DFT results

According to EAM (force field), D022 TaAl3 (I4/mmm) (+1% biaxial strain in the (001) plane) has a strain energy of 1.068 meV per atom and a ⟨σ∥⟩ (tension positive) of 0.954 GPa.
According to MACE-MPA-0 (machine-learned potential), Cu2HgSnTe4 (I-42m) (+2.25% shear strain between [110] and [001]) has a strain energy of 1.066 meV per atom and a shear stress of 0.485 GPa.
At the SevenNet-0 (machine-learned potential) level, TaVIr6Al4 (I4/mmm) (+2.4% uniaxial strain along [001], other dimensions held) shows a strain energy of 5.960 meV per atom and a σ (uniaxial, tension positive) of 5.345 GPa.
According to DFT-LDA, barium strontium arsenide (Ba2SrAs2) (P-3m1) ((0001) biaxial strain, ε = -1.5%) has a strain energy of 3.417 meV per atom and a ⟨σ∥⟩ (tension positive) of -1.008 GPa.
According to DFT-LDA, MgZnSSe (R3m) (+3% (10-10) biaxial strain, out-of-plane dimension fixed) has a strain energy of 17.11 meV per atom and a ⟨σ∥⟩ (tension positive) of 3.891 GPa.
According to mBEEF, rutile SnO2 (P42/mnm) (+2.4% uniaxial strain parallel to [001]) has a strain energy of 6.884 meV per atom and a σ (uniaxial, tension positive) of 8.606 GPa.
At the r²SCAN level, 4H-ZnS (P63mc) (-1% uniaxial strain parallel to [0001]) shows a strain energy of 0.896 meV per atom and a σ (uniaxial, tension positive) of -1.356 GPa.
According to r²SCAN, α-Zn2V2O7 (C2/c) (-1% uniaxial strain parallel to [001]) has a strain energy of 0.483 meV per atom and a σ (uniaxial, tension positive) of -1.164 GPa.
According to PET-OMat-S (machine-learned potential), rubidium lanthanum indium chloride (RbLaIn2Cl6) (R3) ((10-10) biaxial strain, ε = +1.6%) has a strain energy of 0.575 meV per atom and a ⟨σ∥⟩ (tension positive) of 0.147 GPa.
At the PET-MAD-S 1.6 (machine-learned potential) level, B2 CoAl (Pm-3m) (strained +3.6% in shear between [110] and [001]) shows a strain energy of 7.263 meV per atom and a shear stress of 5.807 GPa.
At the PET-OMAD-S (machine-learned potential) level, hafnium oxide (HfO2) (Pca21) ((001) biaxial strain, ε = -1%) shows a strain energy of 3.313 meV per atom and a ⟨σ∥⟩ (tension positive) of -4.917 GPa.
According to r2SCANh, scandium indium sulfide (ScInS2) (P63/mmc) ((0001) biaxial strain, ε = -3%) has a strain energy of 15.28 meV per atom and a ⟨σ∥⟩ (tension positive) of -3.795 GPa.
At the SevenNet-l3i5 (machine-learned potential) level, GaAl3Sb3As (Pmm2) ((100) biaxial strain, ε = -0.75%) shows a strain energy of 0.862 meV per atom and a ⟨σ∥⟩ (tension positive) of -0.647 GPa.
At the PET-OMAD-S (machine-learned potential) level, chalcopyrite CuInTe2 (-3% [100] uniaxial strain, lateral dimensions fixed) shows a strain energy of 5.385 meV per atom and a σ (uniaxial, tension positive) of -1.959 GPa.
At the GFN1-xTB (tight binding) level, rock-salt PbSe (Fm-3m) (+4.5% shear strain between [110] and [001]) shows a strain energy of 2.695 meV per atom and a shear stress of 0.734 GPa.
At the Vashishta (force field) level, 8H-SiC (+1.5% uniaxial strain parallel to [0001]) shows a strain energy of 2.568 meV per atom and a σ (uniaxial, tension positive) of 5.293 GPa.